When low-density a-InGaZnO$_4$ (5.24 g/cm³) with interstitial H is calculated with HSE06 (relaxed in HSE06) (remark: a learned potential made the glass; not checked against measurements), the standard deviation over sites of the lowest single-hop barrier (charge +1, the proton moves to another O) is 0.32 eV. When the gas-phase dissociation Ru(allyl)2⁺ → Ru(allyl) + allyl⁺ is calculated with ωB97M-V//ωB97X-D3(BJ) (remark: not checked against measurements; unsure, as CCSD(T) disagrees), the dissociation energy at 0 K is 4.60 eV. When the gas-phase dissociative ionization e⁻ + WF6(NMe3) → WF6⁺ + NMe3 + 2 e⁻ is calculated with PBE0-D3(BJ)//ωB97X-D3(BJ) (remark: not checked against measurements), the thermochemical threshold energy at 0 K is 14.10 eV. When an isolated system of one neutral mercury atom and one neutral bismuth atom (most stable electronic state found) is calculated with scalar-relativistic r²SCAN, the highest occupied orbital energy (1.6 Å apart) is -4.99 eV, the highest occupied orbital energy (1.8 Å apart) is -4.73 eV, the highest occupied orbital energy (2 Å apart) is -4.55 eV, the highest occupied orbital energy (2.2 Å apart) is -4.40 eV, the highest occupied orbital energy (2.4 Å apart) is -4.26 eV and the highest occupied orbital energy (2.6 Å apart) is -4.47 eV. When MoO(NH$_2$)Cl$_3$_ads + H_ads → MoO(NH$_2$)Cl$_2$_ads + HCl_ads on Mo$_2$N(001) (β phase, Mo/N-terminated) is calculated with r²SCAN+rVV10//rev-vdW-DF2 (remark: this method puts whole depositions too far uphill), the reaction energy (each species adsorbed separately) is 1.24 eV. When interstitial F in amorphous In-Ga oxide (In:Ga = 2:1) (at a site where it rests at charge -1 as a fluoride ion, with F bonded to Ga at 2.19 Å, In at 2.25 Å, In at 2.32 Å, Fermi level at the conduction band minimum, against ½F2) is calculated with HISS (remark: a learned potential made the glass; not checked against measurements; one site in one model), the formation energy (charge -1) is -3.33 eV. When gas-phase GeH$_2$(OH) fragmentation yielding GeH$_2$ and OH is calculated with CCSD(T)//ωB97X-D3(BJ) (remark: not checked against measurements), the bond dissociation energy at 0 K is 3.15 eV. We ran DFT-PBEsol on polar orthorhombic (Pca21) Hf0.5Zr0.5O2 with Y on 12.5% of the cation sites and W on 6.25% of the cation sites (stress-free, one quasi-random Hf13Zr13Y4W2O64 cell) and found that its mean static permittivity (at fixed strain) is 25.8, its static permittivity along the long axis a (at fixed strain) is 21.8, its static permittivity along b (at fixed strain) is 29.0 and its static permittivity along the polar axis c (at fixed strain) is 26.7.